{"formula": "TiCoBe2", "sg": "I4/mmm, tetragonal", "xc": "r2SCAN", "formation energy [eV atom⁻¹]": -0.20}
{"formula": "Re2SeS3", "sg": "P-1", "xc": "vdW-DF-cx", "formation energy [eV atom⁻¹]": -0.56}
{"formula": "Mg3BiN", "sg": "Pm-3m", "xc": "r2SCAN", "formation energy [eV atom⁻¹]": -0.64}
{"formula": "BaLaY3Si3O13", "sg": "P63", "xc": "r2SCAN", "formation energy [eV atom⁻¹]": -3.53}
{"formula": "TaNiB2", "sg": "Pnma, orthorhombic", "xc": "PBEsol", "formation energy [eV atom⁻¹]": -0.68}
{"formula": "ZnSnP2", "sg": "P-4m2", "experiment": "ZnSnP2 (I-42d): formation enthalpy = -86.6 kJ/mol", "xc": "r2SCAN", "formation energy [eV atom⁻¹]": -0.27}
{"formula": "Pd6PH3", "sg": "P4mm", "xc": "r2SCAN", "formation energy [eV atom⁻¹]": -0.23}
{"formula": "Si3As2Se8", "sg": "Pccm, orthorhombic", "xc": "rev-vdW-DF2", "formation energy [eV atom⁻¹]": -0.21}
{"formula": "K2SrCr2O8", "sg": "R-3m, rhombohedral", "xc": "r²SCAN+rVV10", "formation energy [eV atom⁻¹]": -2.40}
{"formula": "thorium(IV) phosphide (Th3P4)", "sg": "I-43d, cubic", "experiment": "formation enthalpy = -1140.2 kJ/mol (298 K)", "xc": "r2SCAN", "formation energy [eV atom⁻¹]": -1.63}
{"formula": "La2Nd2O5", "sg": "C2/m, monoclinic", "xc": "r2SCAN", "formation energy [eV atom⁻¹]": -3.24}
{"formula": "Ge3Te2", "sg": "P-3m1, trigonal", "xc": "r²SCAN+rVV10", "formation energy [eV atom⁻¹]": 0.08}
{"formula": "SrCaZn2O4", "sg": "P21/c", "xc": "r2SCAN", "formation energy [eV atom⁻¹]": -2.34}
{"formula": "CaHg3Ti4O12", "sg": "R3, rhombohedral", "xc": "r²SCANh", "formation energy [eV atom⁻¹]": -2.45}
{"formula": "antifluorite Be2B", "sg": "Fm-3m", "experiment": "formation enthalpy = -16.7 kcal/mol, or -0.241 eV/atom (298 K)", "xc": "r2SCAN", "formation energy [eV atom⁻¹]": 0.05}
{"formula": "KAl2SnBi3", "sg": "R3m", "xc": "r2SCAN", "formation energy [eV atom⁻¹]": -0.13}